Relaxed structures from a DFT study of these cases:
- MoO2Br2 adsorbed on bare W(110)
- the reaction MoO2Br2 → MoO2Br* + Br* on bare W(110)

They can include metastable forms and reference structures, such as a clean host or a free molecule. Learned potentials proposed many of the starting structures, and made any amorphous part.

A slab (Br2MoO2W64), relaxed in r2SCAN+rVV10 with the first 32 atoms held:
69
Lattice="10.9511 0 0 -3.6504 10.3248 0 0 0 25" pbc="T T F"
W 0.913 1.291 6
W 3.65 1.291 6
W 6.388 1.291 6
W 9.126 1.291 6
W 0 3.872 6
W 2.738 3.872 6
W 5.476 3.872 6
W 8.213 3.872 6
W -0.913 6.453 6
W 1.825 6.453 6
W 4.563 6.453 6
W 7.301 6.453 6
W -1.825 9.034 6
W 0.913 9.034 6
W 3.65 9.034 6
W 6.388 9.034 6
W 0 0 8.235
W 2.738 0 8.235
W 5.476 0 8.235
W 8.213 0 8.235
W -0.913 2.581 8.235
W 1.825 2.581 8.235
W 4.563 2.581 8.235
W 7.301 2.581 8.235
W -1.825 5.162 8.235
W 0.913 5.162 8.235
W 3.65 5.162 8.235
W 6.388 5.162 8.235
W -2.738 7.744 8.235
W 0 7.744 8.235
W 2.738 7.744 8.235
W 5.476 7.744 8.235
W 0.904 1.282 10.475
W 3.645 1.291 10.476
W 6.376 1.303 10.476
W 9.122 1.293 10.48
W -0.01 3.859 10.471
W 2.708 3.855 10.472
W 5.482 3.867 10.463
W 8.197 3.879 10.476
W -0.896 6.437 10.479
W 1.837 6.445 10.486
W 4.568 6.487 10.472
W 7.299 6.458 10.476
W -1.822 9.032 10.469
W 0.933 9.024 10.479
W 3.659 9.048 10.471
W 6.393 9.045 10.475
W 5.462 0.028 12.627
W 8.204 0.005 12.621
W 10.94 0.008 12.628
W 7.282 2.594 12.643
W 10.031 2.588 12.621
W 3.665 5.152 12.556
W 9.095 5.166 12.627
W -2.731 7.746 12.618
W -0.029 7.764 12.605
W -0.913 10.317 12.618
W 1.818 2.564 12.665
W 4.582 2.559 12.69
W 6.415 5.152 12.69
W 5.49 7.756 12.665
W 0.842 5.158 12.819
W 2.719 7.812 12.819
O 0.98 5.221 14.787
Mo 2.73 5.813 14.767
O 2.705 7.66 14.787
Br 3.294 3.045 15.016
Br 5.527 6.204 15.017

A slab (Br2MoO2W64), relaxed in r2SCAN+rVV10 with the first 32 atoms held:
69
Lattice="10.9511 0 0 -3.6504 10.3248 0 0 0 25" pbc="T T F"
W 0.913 1.291 6
W 3.65 1.291 6
W 6.388 1.291 6
W 9.126 1.291 6
W 0 3.872 6
W 2.738 3.872 6
W 5.476 3.872 6
W 8.213 3.872 6
W -0.913 6.453 6
W 1.825 6.453 6
W 4.563 6.453 6
W 7.301 6.453 6
W -1.825 9.034 6
W 0.913 9.034 6
W 3.65 9.034 6
W 6.388 9.034 6
W 0 0 8.235
W 2.738 0 8.235
W 5.476 0 8.235
W 8.213 0 8.235
W -0.913 2.581 8.235
W 1.825 2.581 8.235
W 4.563 2.581 8.235
W 7.301 2.581 8.235
W -1.825 5.162 8.235
W 0.913 5.162 8.235
W 3.65 5.162 8.235
W 6.388 5.162 8.235
W -2.738 7.744 8.235
W 0 7.744 8.235
W 2.738 7.744 8.235
W 5.476 7.744 8.235
W 1.802 6.422 10.445
W 0.926 1.288 10.47
W 3.672 1.275 10.484
W 6.416 1.282 10.489
W 9.141 1.306 10.45
W 0 3.862 10.474
W 2.74 3.865 10.476
W 5.477 3.868 10.473
W 8.209 3.885 10.475
W -0.917 6.449 10.481
W 4.557 6.456 10.471
W 7.288 6.466 10.476
W -1.827 9.032 10.474
W 0.906 9.023 10.477
W 3.647 9.046 10.485
W 6.364 9.052 10.491
W 0.04 0.018 12.62
W 2.742 0.004 12.638
W -0.888 2.612 12.601
W 1.843 2.59 12.64
W 4.568 2.57 12.643
W 7.306 2.615 12.618
W 3.684 5.118 12.613
W 6.385 5.165 12.634
W 9.111 5.174 12.625
W 2.739 7.695 12.594
W 8.204 7.743 12.625
W -0.058 7.766 12.65
W 0.932 5.147 12.652
W 5.435 7.724 12.748
W 8.296 0.078 12.791
W 1.795 10.323 12.841
O 8.329 0.19 14.729
Mo 3.502 9.064 14.74
Br 1.234 6.881 14.805
O 1.924 10.066 14.777
Br 5.354 7.401 15.431

A slab (Br2MoO2W64), relaxed in r2SCAN+rVV10 with the first 32 atoms held:
69
Lattice="10.9511 0 0 -3.6504 10.3248 0 0 0 25" pbc="T T F"
W 0.913 1.291 6
W 3.65 1.291 6
W 6.388 1.291 6
W 9.126 1.291 6
W 0 3.872 6
W 2.738 3.872 6
W 5.476 3.872 6
W 8.213 3.872 6
W -0.913 6.453 6
W 1.825 6.453 6
W 4.563 6.453 6
W 7.301 6.453 6
W -1.825 9.034 6
W 0.913 9.034 6
W 3.65 9.034 6
W 6.388 9.034 6
W 0 0 8.235
W 2.738 0 8.235
W 5.476 0 8.235
W 8.213 0 8.235
W -0.913 2.581 8.235
W 1.825 2.581 8.235
W 4.563 2.581 8.235
W 7.301 2.581 8.235
W -1.825 5.162 8.235
W 0.913 5.162 8.235
W 3.65 5.162 8.235
W 6.388 5.162 8.235
W -2.738 7.744 8.235
W 0 7.744 8.235
W 2.738 7.744 8.235
W 5.476 7.744 8.235
W -0.029 3.836 10.448
W 0.902 1.291 10.479
W 3.636 1.305 10.5
W 6.383 1.286 10.476
W 9.115 1.285 10.484
W 2.726 3.862 10.478
W 5.474 3.862 10.476
W 8.213 3.85 10.467
W -0.919 6.462 10.475
W 1.844 6.47 10.471
W 4.56 6.492 10.454
W 7.308 6.45 10.476
W -1.818 9.038 10.478
W 0.945 9.026 10.492
W 3.652 9.045 10.473
W 6.394 9.04 10.484
W 0.007 0.006 12.619
W 2.727 0.012 12.624
W 7.289 2.59 12.635
W 3.747 5.148 12.629
W 0.855 5.179 12.552
W 6.41 5.162 12.616
W 5.46 7.726 12.606
W 1.816 10.314 12.636
W 4.541 10.309 12.634
W -0.919 2.624 12.675
W 4.611 2.552 12.694
W 9.105 5.168 12.681
W -0.035 7.751 12.669
W 8.155 7.784 12.676
W 1.824 2.568 12.789
W 2.707 7.685 12.954
O 3.332 3.559 13.996
Mo 2.169 5.33 14.572
Br -1.556 6.884 14.786
O 2.493 7.198 14.817
Br 0.58 2.945 15.122

A slab (Br2MoO2W64), relaxed in r2SCAN+rVV10 with the first 32 atoms held:
69
Lattice="10.9511 0 0 -3.6504 10.3248 0 0 0 25" pbc="T T F"
W 0.913 1.291 6
W 3.65 1.291 6
W 6.388 1.291 6
W 9.126 1.291 6
W 0 3.872 6
W 2.738 3.872 6
W 5.476 3.872 6
W 8.213 3.872 6
W -0.913 6.453 6
W 1.825 6.453 6
W 4.563 6.453 6
W 7.301 6.453 6
W -1.825 9.034 6
W 0.913 9.034 6
W 3.65 9.034 6
W 6.388 9.034 6
W 0 0 8.235
W 2.738 0 8.235
W 5.476 0 8.235
W 8.213 0 8.235
W -0.913 2.581 8.235
W 1.825 2.581 8.235
W 4.563 2.581 8.235
W 7.301 2.581 8.235
W -1.825 5.162 8.235
W 0.913 5.162 8.235
W 3.65 5.162 8.235
W 6.388 5.162 8.235
W -2.738 7.744 8.235
W 0 7.744 8.235
W 2.738 7.744 8.235
W 5.476 7.744 8.235
W 3.671 1.314 10.442
W 7.286 6.425 10.442
W 0.916 1.293 10.469
W 6.397 1.285 10.488
W 9.143 1.279 10.501
W 0.003 3.873 10.466
W 2.74 3.876 10.468
W 5.49 3.862 10.508
W 8.221 3.865 10.488
W 4.56 6.45 10.467
W -0.908 6.453 10.461
W 1.804 6.468 10.492
W -1.827 9.035 10.482
W 0.914 9.03 10.462
W 3.65 9.031 10.466
W 6.387 9.031 10.469
W 2.754 0.017 12.598
W -0.881 2.545 12.641
W 1.81 2.579 12.619
W 4.493 2.606 12.641
W -1.771 5.144 12.62
W 0.913 5.14 12.637
W 3.659 5.156 12.633
W 6.341 5.22 12.641
W 8.203 7.723 12.598
W 2.759 7.751 12.637
W 5.473 7.759 12.619
W 1.861 10.279 12.62
W 4.607 10.307 12.641
W 7.337 2.555 12.755
W 10.938 0.009 13.011
W 0.035 7.719 12.952
Mo -1.8 9.016 14.571
Br 5.713 1.567 14.734
Br 7.727 4.416 14.734
O -0.235 7.909 14.83
O -3.375 10.13 14.867

A slab (Br2MoO2W64), relaxed in r2SCAN+rVV10 with the first 32 atoms held:
69
Lattice="10.9511 0 0 -3.6504 10.3248 0 0 0 25" pbc="T T F"
W 0.913 1.291 6
W 3.65 1.291 6
W 6.388 1.291 6
W 9.126 1.291 6
W 0 3.872 6
W 2.738 3.872 6
W 5.476 3.872 6
W 8.213 3.872 6
W -0.913 6.453 6
W 1.825 6.453 6
W 4.563 6.453 6
W 7.301 6.453 6
W -1.825 9.034 6
W 0.913 9.034 6
W 3.65 9.034 6
W 6.388 9.034 6
W 0 0 8.235
W 2.738 0 8.235
W 5.476 0 8.235
W 8.213 0 8.235
W -0.913 2.581 8.235
W 1.825 2.581 8.235
W 4.563 2.581 8.235
W 7.301 2.581 8.235
W -1.825 5.162 8.235
W 0.913 5.162 8.235
W 3.65 5.162 8.235
W 6.388 5.162 8.235
W -2.738 7.744 8.235
W 0 7.744 8.235
W 2.738 7.744 8.235
W 5.476 7.744 8.235
W 4.551 6.422 10.44
W 0.917 1.306 10.453
W 3.659 1.295 10.476
W 6.406 1.289 10.477
W 9.147 1.275 10.513
W -0.008 3.874 10.48
W 2.737 3.873 10.483
W 5.479 3.863 10.484
W 8.2 3.876 10.495
W 7.29 6.442 10.48
W -0.91 6.452 10.473
W 1.815 6.459 10.477
W 0.923 9.04 10.456
W 3.652 9.04 10.483
W 6.396 9.042 10.492
W -1.828 9.056 10.464
W 2.751 0.029 12.588
W -0.905 2.585 12.646
W 1.819 2.584 12.626
W 4.572 2.571 12.63
W 7.307 2.584 12.644
W 0.93 5.134 12.643
W 3.63 5.153 12.612
W -2.724 7.742 12.615
W 2.661 7.713 12.622
W 5.427 7.702 12.584
W 1.839 10.315 12.625
W -1.794 5.15 12.661
W 0.013 7.745 12.659
W 4.51 10.312 12.746
W 6.369 5.162 12.766
W 0.091 0.045 12.889
O 4.956 8.954 14.197
Mo 6.774 8.155 14.667
O 7.366 9.982 14.759
Br -1.521 7.067 14.91
Br 6.043 5.716 15.384

A slab (Br2MoO2W64), relaxed in r2SCAN+rVV10 with the first 32 atoms held:
69
Lattice="10.9511 0 0 -3.6504 10.3248 0 0 0 25" pbc="T T F"
W 0.913 1.291 6
W 3.65 1.291 6
W 6.388 1.291 6
W 9.126 1.291 6
W 0 3.872 6
W 2.738 3.872 6
W 5.476 3.872 6
W 8.213 3.872 6
W -0.913 6.453 6
W 1.825 6.453 6
W 4.563 6.453 6
W 7.301 6.453 6
W -1.825 9.034 6
W 0.913 9.034 6
W 3.65 9.034 6
W 6.388 9.034 6
W 0 0 8.235
W 2.738 0 8.235
W 5.476 0 8.235
W 8.213 0 8.235
W -0.913 2.581 8.235
W 1.825 2.581 8.235
W 4.563 2.581 8.235
W 7.301 2.581 8.235
W -1.825 5.162 8.235
W 0.913 5.162 8.235
W 3.65 5.162 8.235
W 6.388 5.162 8.235
W -2.738 7.744 8.235
W 0 7.744 8.235
W 2.738 7.744 8.235
W 5.476 7.744 8.235
W 0.909 1.293 10.48
W 3.642 1.282 10.476
W 6.383 1.291 10.477
W 9.114 1.303 10.476
W -0.016 3.879 10.476
W 2.727 3.859 10.471
W 5.445 3.854 10.471
W 8.22 3.867 10.463
W 1.841 6.437 10.479
W 4.574 6.445 10.486
W -0.915 6.458 10.476
W 7.307 6.488 10.471
W -1.82 9.045 10.476
W 0.915 9.032 10.469
W 3.671 9.024 10.479
W 6.396 9.048 10.471
W 2.726 0.008 12.628
W 8.2 0.028 12.627
W 10.942 0.004 12.621
W 1.818 2.588 12.621
W 10.019 2.595 12.643
W 0.882 5.166 12.627
W 6.403 5.152 12.551
W 0.007 7.746 12.619
W 2.71 7.763 12.606
W 1.825 10.317 12.619
W 4.556 2.564 12.665
W 7.319 2.559 12.691
W -1.799 5.152 12.691
W -2.723 7.756 12.665
W 3.578 5.157 12.821
W 5.456 7.813 12.821
O 3.726 5.217 14.787
Mo 5.478 5.804 14.765
O 5.449 7.652 14.787
Br 6.034 3.039 15.022
Br 8.272 6.204 15.02

A slab (Br2MoO2W64), relaxed in r2SCAN+rVV10 with the first 32 atoms held:
69
Lattice="10.9511 0 0 -3.6504 10.3248 0 0 0 25" pbc="T T F"
W 0.913 1.291 6
W 3.65 1.291 6
W 6.388 1.291 6
W 9.126 1.291 6
W 0 3.872 6
W 2.738 3.872 6
W 5.476 3.872 6
W 8.213 3.872 6
W -0.913 6.453 6
W 1.825 6.453 6
W 4.563 6.453 6
W 7.301 6.453 6
W -1.825 9.034 6
W 0.913 9.034 6
W 3.65 9.034 6
W 6.388 9.034 6
W 0 0 8.235
W 2.738 0 8.235
W 5.476 0 8.235
W 8.213 0 8.235
W -0.913 2.581 8.235
W 1.825 2.581 8.235
W 4.563 2.581 8.235
W 7.301 2.581 8.235
W -1.825 5.162 8.235
W 0.913 5.162 8.235
W 3.65 5.162 8.235
W 6.388 5.162 8.235
W -2.738 7.744 8.235
W 0 7.744 8.235
W 2.738 7.744 8.235
W 5.476 7.744 8.235
W 4.549 6.424 10.449
W -1.794 9.068 10.443
W 0.921 1.296 10.465
W 3.659 1.297 10.488
W 6.406 1.292 10.486
W 9.144 1.286 10.47
W -0.006 3.871 10.482
W 2.734 3.867 10.475
W 5.479 3.858 10.482
W 8.21 3.872 10.502
W -0.901 6.435 10.468
W 7.284 6.433 10.473
W 1.82 6.45 10.47
W 0.929 9.035 10.505
W 3.658 9.044 10.506
W 6.406 9.052 10.473
W 2.675 0.04 12.631
W 7.318 2.543 12.623
W 10.035 2.548 12.621
W 1.813 2.562 12.634
W 4.566 2.583 12.627
W 0.92 5.175 12.644
W 3.653 5.172 12.613
W -2.615 7.719 12.571
W 5.486 7.659 12.628
W 5.449 0.028 12.717
W -1.762 5.117 12.717
W 0.068 7.726 12.689
W 2.782 7.722 12.702
W 7.266 10.249 12.728
W 6.382 5.198 12.759
W 4.526 10.318 12.754
O 3.135 9.357 13.895
O 5.901 9.299 14.009
Mo 6.994 7.468 14.526
Br 0.181 9.41 14.782
Br 7.731 5.069 15.111

A slab (Br2MoO2W64), relaxed in r2SCAN+rVV10 with the first 32 atoms held:
69
Lattice="10.9511 0 0 -3.6504 10.3248 0 0 0 25" pbc="T T F"
W 0.913 1.291 6
W 3.65 1.291 6
W 6.388 1.291 6
W 9.126 1.291 6
W 0 3.872 6
W 2.738 3.872 6
W 5.476 3.872 6
W 8.213 3.872 6
W -0.913 6.453 6
W 1.825 6.453 6
W 4.563 6.453 6
W 7.301 6.453 6
W -1.825 9.034 6
W 0.913 9.034 6
W 3.65 9.034 6
W 6.388 9.034 6
W 0 0 8.235
W 2.738 0 8.235
W 5.476 0 8.235
W 8.213 0 8.235
W -0.913 2.581 8.235
W 1.825 2.581 8.235
W 4.563 2.581 8.235
W 7.301 2.581 8.235
W -1.825 5.162 8.235
W 0.913 5.162 8.235
W 3.65 5.162 8.235
W 6.388 5.162 8.235
W -2.738 7.744 8.235
W 0 7.744 8.235
W 2.738 7.744 8.235
W 5.476 7.744 8.235
W 0.909 1.298 10.468
W 3.646 1.285 10.479
W 6.382 1.282 10.465
W 9.116 1.3 10.482
W 5.473 3.84 10.45
W -0.007 3.881 10.482
W 2.733 3.873 10.473
W 8.208 3.876 10.5
W 4.562 6.445 10.475
W -0.925 6.466 10.478
W 1.817 6.459 10.475
W 7.281 6.471 10.49
W -1.817 9.039 10.462
W 0.917 9.032 10.476
W 3.671 9.022 10.492
W 6.398 9.034 10.469
W -0.001 0.017 12.599
W 2.75 0.025 12.608
W 5.485 0.013 12.633
W 8.214 0.015 12.619
W 1.823 2.598 12.635
W 4.587 2.6 12.626
W 0.897 5.165 12.626
W 3.633 5.157 12.615
W 0.021 7.73 12.643
W 2.718 7.746 12.633
W -0.854 2.547 12.666
W 7.266 2.589 12.689
W 6.35 5.173 12.656
W 9.084 5.155 12.686
W -2.695 7.787 12.673
W 5.441 7.777 12.886
Br 8.843 3.338 14.771
O 5.528 7.67 14.81
Mo 6.813 6.315 14.962
Br -2.036 7.684 15.284
O 6.465 5.048 16.028

A slab (Br2MoO2W64), relaxed in r2SCAN+rVV10 with the first 32 atoms held:
69
Lattice="10.9511 0 0 -3.6504 10.3248 0 0 0 25" pbc="T T F"
W 0.913 1.291 6
W 3.65 1.291 6
W 6.388 1.291 6
W 9.126 1.291 6
W 0 3.872 6
W 2.738 3.872 6
W 5.476 3.872 6
W 8.213 3.872 6
W -0.913 6.453 6
W 1.825 6.453 6
W 4.563 6.453 6
W 7.301 6.453 6
W -1.825 9.034 6
W 0.913 9.034 6
W 3.65 9.034 6
W 6.388 9.034 6
W 0 0 8.235
W 2.738 0 8.235
W 5.476 0 8.235
W 8.213 0 8.235
W -0.913 2.581 8.235
W 1.825 2.581 8.235
W 4.563 2.581 8.235
W 7.301 2.581 8.235
W -1.825 5.162 8.235
W 0.913 5.162 8.235
W 3.65 5.162 8.235
W 6.388 5.162 8.235
W -2.738 7.744 8.235
W 0 7.744 8.235
W 2.738 7.744 8.235
W 5.476 7.744 8.235
W 6.374 1.289 10.446
W 0.924 1.298 10.46
W 3.644 1.276 10.478
W 9.123 1.3 10.481
W -0.001 3.88 10.481
W 2.73 3.866 10.461
W 5.443 3.852 10.453
W 8.216 3.873 10.476
W 1.853 6.432 10.504
W 4.575 6.432 10.483
W -0.919 6.47 10.477
W 7.311 6.479 10.48
W -1.827 9.04 10.498
W 0.914 9.029 10.475
W 3.656 9.026 10.487
W 6.411 9.056 10.459
W 5.476 0.003 12.63
W 8.132 0.059 12.633
W -0.836 2.56 12.634
W 1.84 2.589 12.617
W 4.572 2.58 12.6
W 6.38 5.119 12.591
W 0.936 5.157 12.63
W 0.004 7.731 12.634
W 2.715 7.78 12.633
W -0.933 10.317 12.637
W 7.282 2.57 12.676
W 9.121 5.149 12.681
W 5.477 7.808 12.718
W 7.291 10.322 12.668
W -2.681 7.647 12.778
W 3.658 5.165 12.954
O 5.822 9.541 13.846
Mo 5.727 6.259 14.639
Br 8.838 3.407 14.746
O 4.027 5.369 14.812
Br 7.827 7.514 15.458
